Computed values

bare Cu(110), surface Cu atom (bonded to H and 7 Cu; level with the adsorbate-free surface's top heavy atom; one of 2 alike) beside the adsorbed product of the step H2 → H* + H* (H2 dissociates at a bond to H), coverage 0.93 per nm²
functional: r²SCAN+rVV10
remark: the product may have lower forms
interatomic distance between bonded Cu and H atoms: 1.61 Å
length of the shortest copper–copper bond: 2.47 Å
longest Cu-Cu bond distance: 2.55 Å